First-principles data

Compound, Theory, Remark, E_act vs. separately adsorbed reactants [eV]
AlH(CH₃)₂Cl + RhCl₂ → Al(CH₃)₂Cl + RhHCl₂ reaction with all species adsorbed on Al/Rh-terminated RhAl(110), optB88-vdW//rev-vdW-DF2, "the same calculation in rev-vdW-DF2 missed its lab check; a bond is so stretched that an adsorbate may be little more than its pieces; close to its periodic image, so may depend on the cell's size; only an estimate, as no saddle converged; further bonds break past the saddle", 0.74